DFT results

compound & space group & theory & result \\
\hline
La₃Pd₄Zn₂ & C2/m & r2SCAN & Zn 3d electron count per atom (filled states) 10; normalized first moment of the occupied Zn 3d projected density of states about EF -7.36 eV \\
SrCo₂(PO₄)₂·2H₂O & C2/m & r2SCAN+U & Co 3d electron count per atom (filled states) 7.2; normalized first moment of the occupied Co 3d projected density of states about the VBM -2.47 eV; H 1s electron count per atom (filled states) 0.4; normalized first moment of the occupied H 1s projected density of states about the VBM -8.56 eV; P 3p electron count per atom (filled states) 1.0; normalized first moment of the occupied P 3p projected density of states about the VBM -5.61 eV \\
CsCuPdF₅ & Imma & r2SCAN+U & F 2p electron count per atom (filled states) 5.7; normalized first moment of the occupied F 2p projected density of states about the VBM -4.79 eV \\
Sc₄InGeC₂ & P6̄m2 & r2SCAN & Sc 3d electron count per atom (filled states) 1.7; In 5s electron count per atom (filled states) 1.3; normalized first moment of the occupied In 5s projected density of states about EF -4.85 eV; In 5p electron count per atom (filled states) 2.3; normalized first moment of the occupied In 5p projected density of states about EF -1.89 eV; Ge 4s electron count per atom (filled states) 1.6 \\
NaCu₄O(PO₄)₂Cl & P2₁/c & r2SCAN+U & Cu 3d electron count per atom (filled states) 9.2; normalized first moment of the occupied Cu 3d projected density of states about the VBM -3.24 eV; P 3p electron count per atom (filled states) 1.1; normalized first moment of the occupied P 3p projected density of states about the VBM -5.37 eV; O 2p electron count per atom (filled states) 5.1; normalized first moment of the occupied O 2p projected density of states about the VBM -3.23 eV \\
K & Im-3m & r2SCAN & K 3p electron count per atom (filled states) 6.0; normalized first moment of the occupied K 3p projected density of states about EF -16.32 eV \\
Pt₈Cu₂In & C2/m & r2SCAN & In 5p electron count per atom (filled states) 2.2; normalized first moment of the occupied In 5p projected density of states about EF -4.78 eV \\
BaPdSnSi₂ & I4mm & r2SCAN & Ba 5p electron count per atom (filled states) 5.9; normalized first moment of the occupied Ba 5p projected density of states about EF -13.47 eV; Pd 4d electron count per atom (filled states) 9.3; normalized first moment of the occupied Pd 4d projected density of states about EF -3.72 eV; Sn 5s electron count per atom (filled states) 1.5; normalized first moment of the occupied Sn 5s projected density of states about EF -7.37 eV \\
RbGdTe2O8 & C2/c & r2SCAN & Rb 4p electron count per atom (filled states) 6.0; normalized first moment of the occupied Rb 4p projected density of states about the VBM -7.88 eV; Gd 5d electron count per atom (filled states) 1.2; normalized first moment of the occupied Gd 5d projected density of states about the VBM -2.72 eV; Gd 4f electron count per atom (filled states) 7.1; normalized first moment of the occupied Gd 4f projected density of states about the VBM -2.17 eV \\
CaY₃Pd₁₂ & P4/mmm & r2SCAN & Y 4d electron count per atom (filled states) 2.0; normalized first moment of the occupied Y 4d projected density of states about EF -2.79 eV; Pd 4d electron count per atom (filled states) 9.4; normalized first moment of the occupied Pd 4d projected density of states about EF -2.45 eV \\
Ba₄NiOs₂O₁₂ & R3̄m & r2SCAN+U & O 2p electron count per atom (filled states) 5.0; normalized first moment of the occupied O 2p projected density of states about EF -3.70 eV \\
MnInTeO₆ & Pc & r2SCAN+U & Te 5s electron count per atom (filled states) 0.7; normalized first moment of the occupied Te 5s projected density of states about the VBM -10.42 eV; Te 5p electron count per atom (filled states) 1.2; normalized first moment of the occupied Te 5p projected density of states about the VBM -6.32 eV; O 2p electron count per atom (filled states) 5.0; normalized first moment of the occupied O 2p projected density of states about the VBM -3.42 eV \\